DFT results

* parallel bilayer BN on the sliding pathway with initial state Ab Bc and final state Ab Ca, biaxial strain of -1%, stacking sequence read from the bottom up, capital letters denote anions: optB86b-vdW (remark: not checked against measurements; this method probably binds layers somewhat too strongly) energy per unit area required to separate the layers 24.36 meV/Å^2, sliding barrier ΔE 4.22 meV per unit cell, area-normalized sliding barrier 0.788 meV/Å^2
* ZrSSe (S-Zr-Se from the bottom) on PtSe2 bilayer sliding from AbC AbC to AbC BcA stacking, sites labeled bottom to top, uppercase for anions and lowercase for cations, strained to the same lattice parameter: optB86b-vdW (remark: not checked against measurements; sensitive to the choice of valence shells) interlayer binding energy (AbC AbC stacking) 22.92 meV/Å^2, interlayer slip barrier from AbC AbC stacking 32.17 meV per unit cell, sliding barrier per area out of AbC AbC stacking 2.701 meV/Å^2, sliding barrier out of AbC BcA stacking 7.37 meV per unit cell, interlayer shear strength τ_s out of AbC AbC stacking 549 MPa
* AP-stacked bilayer PtS2 along the sliding path from AbC AcB to AbC BaC, biaxial strain of -2%, stacking sequence read from the bottom up, capital letters denote anions: rev-vdW-DF2 (remark: not checked against measurements; this method probably binds layers somewhat too strongly) energy per unit area required to separate the layers 20.23 meV/Å^2, sliding barrier ΔE 22.27 meV per unit cell, area-normalized sliding barrier 2.129 meV/Å^2
* vdW trilayer of MoS2 (AbA, bottom), WS2 (CaC, middle) and MoS2 (AbA, top), sites labeled bottom to top, uppercase for anions and lowercase for cations, strained to the same lattice parameter: rev-vdW-DF2 (remark: not checked against measurements; this method probably binds layers somewhat too strongly) per-interface interlayer cohesive energy 22.51 meV/Å^2
* AP-stacked bilayer CaI2 along the sliding path from AbC AcB to AbC BaC, stacking listed bottom to top, anions in uppercase: optB86b-vdW (remark: not checked against measurements; sensitive to the choice of valence shells) energy per unit area required to separate the layers 13.72 meV/Å^2, sliding barrier ΔE 17.17 meV per unit cell, area-normalized sliding barrier 1.003 meV/Å^2, peak shear stress between the layers 199 MPa
* few-layer WSe2 (N = 6) with AbA BcB CaC BcB CaC AbA stacking, stacking listed bottom to top, anions in uppercase: optB86b-vdW (remark: not checked against measurements; sensitive to the choice of valence shells) per-interface interlayer cohesive energy 24.85 meV/Å^2
* van der Waals heterostructure of monolayer WS2 on polar monolayer Al2Se3 (α-In2Se3 structure), (2×2)/(√3×√3)R30° supercell, polar layer strained to match, polarization pointing toward WS2 on its tetrahedral side: optB86b-vdW (remark: not checked against measurements; sensitive to the choice of valence shells) energy per unit area required to separate the layers 19.04 meV/Å^2, interlayer spacing d (between the facing atomic planes) 3.430 Å
* MoS2/CuInP2S6 heterostructure (monolayer on polar monolayer), 2×2 on 1×1 supercell, polar layer strained to match, polarization pointing away from MoS2, which sits on the Cu-free side: rev-vdW-DF2 (remark: not checked against measurements; this method probably binds layers somewhat too strongly) energy per unit area required to separate the layers 16.55 meV/Å^2
* antiparallel bilayer of GaSe-type AlS on GaS sliding from AbbA BaaB to AbbA CbbC stacking, sites labeled bottom to top, uppercase for anions and lowercase for cations, strained to the same lattice parameter: DFT-LDA (remark: not checked against measurements; the LDA lacks long-range dispersion) interlayer binding energy (in AbbA BaaB stacking) 8.27 meV/Å²
* AbbA–CaaC–AccA–CaaC-stacked 4L InSe, stacking listed bottom to top, anions in uppercase: optB86b-vdW (remark: not checked against measurements; sensitive to the choice of valence shells) per-interface interlayer cohesive energy 18.61 meV/Å^2
* bilayer of H-MoSeTe (Te-Mo-Se from the bottom) on H-MoSeTe (Se-Mo-Te from the bottom) sliding from AbA BaB to AbA CbC stacking, stacking listed bottom to top, anions in uppercase: DFT-LDA (remark: not checked against measurements; the LDA lacks long-range dispersion) interlayer binding energy per unit area in the AbA BaB configuration 15.16 meV/Å^2
* a parallel bilayer of CdI2-type ZnCl2 on GaS sliding from AbbA BcA to AbbA CaB stacking, sites lettered from the bottom, anions in capitals, strained to a common lattice: rev-vdW-DF2 (remark: not checked against measurements; this method probably binds layers somewhat too strongly) interlayer binding energy (in AbbA BcA stacking) 14.14 meV/Å², sliding barrier out of AbbA BcA stacking 11.10 meV per unit cell, sliding barrier per area (out of AbbA BcA stacking) 0.999 meV/Å², sliding barrier starting from the AbbA CaB stacking configuration 10.60 meV per unit cell
* 5-layer WS2 film, AbA–CaC–BcB–CaC–AcA stacked from the bottom, stacking listed bottom to top, anions in uppercase: rev-vdW-DF2 (remark: not checked against measurements; this method probably binds layers somewhat too strongly) per-interface interlayer cohesive energy 22.63 meV/Å^2
* a parallel bilayer of MoSi2N4 sliding from AbBcBbA BcCaCcB to AbBcBbA CaAbAaC stacking, at +4% biaxial strain, sites lettered from the bottom, anions in capitals: rev-vdW-DF2 (remark: not checked against measurements; this method probably binds layers somewhat too strongly) energy per unit area required to separate the layers 23.20 meV/Å^2, sliding barrier ΔE 15.87 meV per unit cell, area-normalized sliding barrier 2.010 meV/Å^2
* bilayer of GaSe-type Ga2SeTe (Te-Ga-Ga-Se from the bottom) on ZrSe2 sliding from AbC AbbA to AbC BccB stacking, sites labeled bottom to top, uppercase for anions and lowercase for cations, strained to the same lattice parameter: optB86b-vdW (remark: not checked against measurements; rough, as the gap is nearly or fully closed; sensitive to the choice of valence shells) interlayer binding energy (in AbC AbbA stacking) 21.68 meV/Å², sliding barrier per unit cell out of AbC AbbA stacking 26.14 meV per unit cell, sliding barrier per area out of AbC AbbA stacking 2.038 meV/Å^2, sliding barrier height leaving AbC BccB stacking 8.42 meV per unit cell, peak interlayer shear stress (out of AbC AbbA stacking) 404 MPa
* bilayer of HfSSe (S-Hf-Se from the bottom) on GaSe sliding from AbbA BcA to AbbA CaB stacking, sites labeled bottom to top, uppercase for anions and lowercase for cations, strained to the same lattice parameter: optB86b-vdW (remark: not checked against measurements; sensitive to the choice of valence shells) interlayer binding energy (in AbbA BcA stacking) 19.99 meV/Å², sliding barrier out of AbbA BcA stacking 20.03 meV per unit cell, sliding barrier per area (out of AbbA BcA stacking) 1.671 meV/Å², sliding barrier starting from the AbbA CaB stacking configuration 6.73 meV per unit cell, peak interlayer shear stress (out of AbbA BcA stacking) 336 MPa